Calculated properties

- ScHfRh2 (Fm-3m): r2SCAN calculated energy gap 0.0 eV
- Ba4 I4 S1 (No. 12): HSE06 calculated energy gap 0.0 eV
- columbite-type MgV2O6 (Pbcn): GW (G0W0@r2SCAN) calculated energy gap 3.6 eV
- Cu1 S2 Sr1 (No. 129): HSE06 calculated energy gap 0.0 eV
- C1 Ge2 Y4 (No. 64): r2SCAN calculated energy gap 0.0 eV
- tungstia (WO3) (No. 57): GW (G0W0@r2SCAN) calculated energy gap 3.0 eV [experiment: WO3 (P21/c): band gap 2.6 eV]
- Ca2YbSbO6 (Pc): r2SCAN calculated energy gap 0.9 eV
- Cu3 F12 Pd1 Rb2 (No. 166): HSE06 calculated energy gap 3.1 eV